Within r²SCAN on r²SCAN+rVV10 geometries, a C atom (bonded to 3 H and In; one of 3 alike) of intact adsorbed InMe3 on α-cristobalite SiO2(101) with 4.9 single silanols per nm² (coverage 0.61 per nm²) is found to have a ground-state Bader charge of C of -0.34 e, a q<sub>Bader</sub>(C) with the core hole (hole charge included) of -1.19 e, a Bader electrons gained by the adsorbate upon core-hole creation (overestimates the charge transfer) of 0.07 and an initial-state C 1s CLS range over like atoms (max − min) of 0.10 eV.